Bi2Se2Te, sheet, +2% in-plane biaxial strain; DFT (PBE) (remark: without LO-TO splitting); highest optical phonon frequency at Γ: 156 cm-1
Cu2InGaO4 in P-3m1; MACE-MPA-0 (machine-learned potential); average volume per atom: 13 Å3/atom
Si2GeSn in R3m, [1-100] axis strained uniaxially by +1.6%; DFT (PBEsol); average volume per atom: 24 Å3/atom
L12 Al3Lu in Pm-3m, at the lattice parameters of LuGa3; rSCAN; Fermi velocity averaged over the Fermi surface: 8.108 10⁵ m/s
β-AlNi; DFT (PBE); electronic density of states near the Fermi level (within about 0.2 eV): 0.427 states/eV per atom; Fermi velocity averaged over the Fermi surface: 6.875 10⁵ m/s; total-energy difference E − E_P213: -25.57 meV atom⁻¹
TiHfSr2O6 in Fm-3m, (001)-plane biaxial strain: +2%; DFT (PBEsol); average volume per atom: 13 Å3/atom
NbKH3 in Pm-3m; PET-OMat-S (machine-learned potential); average volume per atom: 13 Å3/atom
CoGeO3 in C2/c, spins ferromagnetic; PBE0; magnetic moment: 0.6 μB per atom
MoWO6, sheet; vdW-DF-cx (remark: doubtful); electron affinity: 8.0 eV
stannite Cu2ZnGeS4 in I-42m, at 4 GPa; r2SCAN meta-GGA; calculated band gap Eg: 1.0 eV [lab value: Cu2ZnGeS4 (stannite, I-42m) at ambient pressure: band gap = 2.25 eV (300 K, direct)]
TaTiSr2O6 in P4/mmm, (001)-plane biaxial strain: -0.75%; DFT (PBEsol); unit-cell edge length a: 3.937 Å; length of lattice vector c: 7.970 Å; calculated density: 6.720 g/cc; average nearest-neighbor distance: 2.118 Å; shortest O–neighbor distance in the first coordination shell: 1.969 Å; distance from oxygen to the furthest atom in its first coordination sphere: 1.993 Å
Pb6S3SeTe2 in P2/m; DFT (PBE); average volume per atom: 30 Å3/atom
PbB2SnO6 in R-3; PW91; calculated band gap Eg: 3.1 eV
GePbCSn in Pmm2; AM05; ΔHf: 0.8 eV/atom
BiSbTe3, sheet, +1.5% in-plane biaxial strain; HSE06@PBE; calculated Eg (direct): 1.347 eV
Al5As3Sb2 in R3m; DFT (PBEsol); ΔHf: -0.3 eV/atom
TaAgO3 in Pm-3m, (001) biaxial strain, ε∥ = -3%, ε⊥ = 0; DFT-LDA (remark: doubtful); harmonic mean of the directional hole effective masses: 0.795 m₀
InHf2C MAX phase, (0001)-plane biaxial strain: +1.5%; DFT (PBE); electronic density of states near the Fermi level (within about 0.2 eV): 0.252 states/eV per atom; ΔE vs. the undeformed cell: 7.573 meV atom⁻¹; average in-plane normal stress (+ tensile, − compressive): 4.456 GPa
Ti2ZrPb3O9 in P4mm, [001] axis strained uniaxially by +0.5%; DFT-LDA; unit-cell edge length a: 3.923 Å; length of lattice vector c: 12.43 Å; calculated density: 8.271 g/cc; average nearest-neighbor distance: 2.035 Å; shortest O–neighbor distance in the first coordination shell: 1.770 Å; distance from oxygen to the furthest atom in its first coordination sphere: 2.190 Å
V5ZrCN5 in P3m1; PET-OMat-S (machine-learned potential); average volume per atom: 9 Å3/atom
Bi4PbTe7 in P-3m1; PBE+D3(BJ); calculated Eg (direct): 0.339 eV [lab value: band gap = 0.2 eV]
Cd2MgS2Se in P3m1, (11-20)-plane biaxial strain: -1.6%; MACE-MPA-0 (machine-learned potential); average volume per atom: 26 Å3/atom
SnIn4Ag2 in I4mm, (100)-plane biaxial strain: +2.4%; DFT (PBEsol); length of lattice vector c: 31.72 Å; calculated density: 8.097 g/cc; average nearest-neighbor distance: 3.002 Å; shortest Ag–neighbor distance in the first coordination shell: 2.853 Å; distance from silver to the furthest atom in its first coordination sphere: 3.655 Å; perpendicular strain ε⊥ along the (100) normal: -2.660 %
Zn2Mg2Si4P3N5 in P1, [100] axis strained uniaxially by +1%; DFT (PBE); distance from phosphorus to the furthest atom in its first coordination sphere: 2.408 Å; average lateral strain: -0.262 %